Q: What does HSE06 give for Hg on Al's site in alpha-Al2O3 (R-3c) (charge +2, spin 1/2, about C1 symmetry, nucleus: Hg with 6 O at 2.00 to 2.18 Å, part of the defect, 2.18 Å from the atom with the most spin) (remark: the isotropic part lacks core polarization)?
A: The ¹⁹⁹Hg hyperfine tensor eigenvalue of smallest absolute value is -1065 MHz, the intermediate-magnitude principal value of the ¹⁹⁹Hg hyperfine tensor is -1355 MHz and the ¹⁹⁹Hg principal hyperfine constant A3 (largest in magnitude) is -1368 MHz.